crystal	space group	system	functional	result
Pt₂IBr₃	P1	(001) plane strained biaxially by -3%, remaining dimensions unchanged	PET-MAD-S 1.6 (machine-learned potential)	energy relative to the unstrained cell 4.751 meV/atom; mean in-plane stress, positive in tension -0.923 GPa
Ru3Zn	Pmmm	-	DFT (r2SCAN)	formation energy 0.11 eV/atom
MgScInAl	Pmmm	-	r²SCAN+D3(BJ)-ATM	formation energy -0.40 eV/atom
In4P3As	P3m1	-	DFT (r2SCAN)	formation energy -0.37 eV/atom